Simulation summary

| Compound | Space group | Method | Result |
|---|---|---|---|
| zirconium manganese phosphide (Zr6MnP2) | P-62m | r²SCAN | highest spin moment in any atom-centred sphere 2.65 μB |
| TiFeRuGa intermetallic | I-4m2 | r²SCAN | highest spin moment in any atom-centred sphere 1.91 μB |
| MnCu4Zn intermetallic | P4/mmm | r²SCAN | highest spin moment in any atom-centred sphere 3.84 μB |
| strontium molybdenum oxide (SrMoO3) | Ibam | r²SCAN+U | highest spin moment in any atom-centred sphere 1.02 μB; energy of the most stable non-altermagnetic spin configuration with respect to the most stable altermagnetic one -83 meV per magnetic atom |
| Ti4NbPt5 intermetallic | P4/mmm | r²SCAN | highest spin moment in any atom-centred sphere 0.62 μB |
| KNiAsO4·H2O | Pmn2_1 | r²SCAN+U | highest spin moment in any atom-centred sphere 1.71 μB; average spin splitting in the highest 1 eV of occupied states 0.006 eV; average spin splitting within 1 eV above the conduction band minimum 0.010 eV; energy of the most stable non-altermagnetic spin configuration with respect to the most stable altermagnetic one 0.0 meV per magnetic atom |
| CoPdPtAu intermetallic | P4mm | r²SCAN | highest spin moment in any atom-centred sphere 2.32 μB |
| thallium indium vanadium fluoride (Tl3InV2F9) | C2/m | r²SCAN+U | highest spin moment in any atom-centred sphere 1.86 μB |
| Ca2Co2Ga intermetallic | Immm | r²SCAN | highest spin moment in any atom-centred sphere 1.57 μB |
| strontium aluminum titanium sulfide (Sr2AlTiS5) | Cmc2_1 | r²SCAN | highest spin moment in any atom-centred sphere 0.79 μB; average spin splitting in the highest 1 eV of occupied states 0.001 eV; average spin splitting within 1 eV above the conduction band minimum 0.001 eV; energy of the most stable non-altermagnetic spin configuration with respect to the most stable altermagnetic one 0.0 meV per magnetic atom |
| AgSeO4 | P2_1/c | r²SCAN+rVV10 | highest spin moment in any atom-centred sphere 0.36 μB |
| copper titanium oxide (Cu3TiO4) | Pnnm | r²SCAN+U | highest spin moment in any atom-centred sphere 0.68 μB; energy of the most stable non-altermagnetic spin configuration with respect to the most stable altermagnetic one -2.1 meV per magnetic atom |